Calculated properties

At the r2SCAN+rVV10 level, InTeCl [C2/m] shows a density of 5.10 g/cm³, an energy above competing phases of 16 meV/atom and a cohesive energy of 3.02 eV/atom.
According to DFT (r2SCAN), Ta2NbN5 [C2/m] has a density of 8.65 g/cm³ and a cohesive energy of 6.86 eV/atom.
According to DFT (r2SCAN), LaAl2Ge2 [P-3m1] has a density of 4.99 g/cm³, an energy above competing phases of -33 meV/atom, a cohesive energy of 4.32 eV/atom and a states at Fermi level of 0.35 per eV per atom.
According to DFT (r2SCAN), hexagonal ZrP [P6_3/mmc] has a density of 5.42 g/cm³, an energy above competing phases of -266 meV/atom, a cohesive energy of 6.10 eV/atom and a states at Fermi level of 0.31 per eV per atom. In experiments on ZrP (P63/mmc), the density is 5.57 g/cm³ (β, X-ray).
At the r2SCAN+D4 level, Hf2GeN2I4 [Pm] shows a density of 6.30 g/cm³ and an energy above competing phases of 56 meV/atom.
According to DFT-PBEsol, BaRh3Si2 [P6/mmm] has a density of 8.20 g/cm³ and a states at Fermi level of 0.27 per eV per atom.
At the DFT (r2SCAN) level, Ba2TaSbO6 [R3] shows a density of 6.91 g/cm³, an energy above competing phases of 110 meV/atom and a cohesive energy of 5.90 eV/atom.
At the r2SCAN+U level, Li5CrF7 [P1] shows a density of 2.91 g/cm³ and an energy above competing phases of 63 meV/atom.
According to r2SCAN+rVV10, BaCuO3 [Pm-3m] has a density of 6.78 g/cm³, a cohesive energy of 4.51 eV/atom and a states at Fermi level of 0.671 per eV per atom.
According to r2SCAN+rVV10, half-Heusler LiMgBi [F-43m] has a density of 5.21 g/cm³, an energy above competing phases of 179 meV/atom and a cohesive energy of 2.34 eV/atom.
At the DFT (r2SCAN) level, LuMgPd2 [P4/mmm] shows a density of 9.53 g/cm³, an energy above competing phases of 4 meV/atom, a cohesive energy of 4.39 eV/atom and a states at Fermi level of 0.35 per eV per atom.
According to r2SCAN+rVV10, K5Ti3O6F5 [P2_1] has a density of 3.32 g/cm³, an energy above competing phases of 41 meV/atom and a cohesive energy of 5.29 eV/atom.
According to DFT (r2SCAN), Ti4C2H3 [P3m1] has a density of 4.41 g/cm³, an energy above competing phases of -1 meV/atom, a cohesive energy of 5.38 eV/atom and a states at Fermi level of 0.30 per eV per atom.
According to DFT (r2SCAN), Cu5Al4Si [C2/m] has a density of 5.36 g/cm³, an energy above competing phases of 92 meV/atom, a cohesive energy of 3.97 eV/atom and a states at Fermi level of 0.21 per eV per atom.
According to r2SCANh, Tc2Pt2B [P3m1] has a density of 15.23 g/cm³.
At the r2SCAN+U level, rutile CrO2 [P42/mnm] shows a density of 4.90 g/cm³, an energy above competing phases of -36 meV/atom and a states at Fermi level of 0.14 per eV per atom. Measurements on CrO2 (P42/mnm) find a density of 4.89 g/cm³ (tetragonal, 298 K).
At the DFT (r2SCAN) level, Tl3OBr [Pnma] shows a density of 8.34 g/cm³, an energy above competing phases of 57 meV/atom and a cohesive energy of 2.82 eV/atom.
According to DFT (r2SCAN), TiFe6Si [P4/mmm] has a density of 7.17 g/cm³, a cohesive energy of 4.84 eV/atom and a states at Fermi level of 0.565 per eV per atom.
At the r2SCAN+rVV10 level, CaIn2 [P6_3/mmc] shows a density of 5.62 g/cm³, an energy above competing phases of -116 meV/atom, a cohesive energy of 3.10 eV/atom and a states at Fermi level of 0.12 per eV per atom.
At the DFT (r2SCAN) level, TiO(SO4) [Pnma] shows a density of 3.12 g/cm³, an energy above competing phases of 22 meV/atom and a cohesive energy of 5.32 eV/atom. As measured, TiO(SO4) (orthorhombic, Pmn21) has a density of 2.96 g/cm³.
At the DFT (r2SCAN) level, RhCuBe2 [P4/mmm] shows a density of 7.61 g/cm³, an energy above competing phases of -3 meV/atom, a cohesive energy of 4.69 eV/atom and a states at Fermi level of 0.28 per eV per atom.
According to DFT-PBEsol, SrY3Pd4 [Im-3m] has a density of 7.56 g/cm³ and a states at Fermi level of 0.55 per eV per atom.
According to r2SCAN+rVV10, Sb2O3 [P21/m] has a density of 5.84 g/cm³, an energy above competing phases of 18 meV/atom and a cohesive energy of 4.26 eV/atom. Measurements on Sb2O3 (phase not stated) find a density of 5.5 g/cm³ (specific gravity, commercial pigment or extender grade) and a cohesive energy of 4.0547 eV per atom (0 K).
At the DFT (r2SCAN) level, MgCuAl [Cmcm] shows a density of 4.09 g/cm³, an energy above competing phases of -8 meV/atom, a cohesive energy of 3.28 eV/atom and a states at Fermi level of 0.19 per eV per atom.